First-principles data

gas-phase dissociative electron attachment e⁻ + ZrCp2Me → ZrCpMe + Cp⁻
functional: PBE0-D3(BJ)//ωB97X-D3(BJ)
remark: not checked against measurements
thermochemical threshold energy at 0 K: 2.86 eV

the reaction cyclo[CH(O)CHCHCHCH]* → CHCHCHCHCHO* on Ru(0001)
functional: r2SCAN+rVV10//rev-vdW-DF2
remark: not checked against measurements
reaction energy (each species adsorbed separately): -0.67 eV

niobium(II) sulfide (P-6m2, #187)
functional: r2SCAN + spin-orbit coupling + Boltzmann transport
remark: the same calculation in r2SCAN missed its lab check
phonon-limited resistivity at 673 K (along a): 56.6 μΩ cm
phonon-limited resistivity at 673 K (along c): 31.7 μΩ cm
phonon-limited resistivity at 673 K (averaged over directions): 44.9 μΩ cm

the reaction Si(CH3)2(OH)* → Si(CH3)(OH)* + CH3* on Mo(110)
functional: harmonic transition-state theory on RPBE//rev-vdW-DF2
log10 of the forward rate constant in s⁻¹ (200 °C): 5.4
log10 of the forward rate constant in s⁻¹ (300 °C): 6.7
log10 of the forward rate constant in s⁻¹ (400 °C): 7.6
log10 of the backward rate constant in s⁻¹ (300 °C, per site at unit coverages): 4.7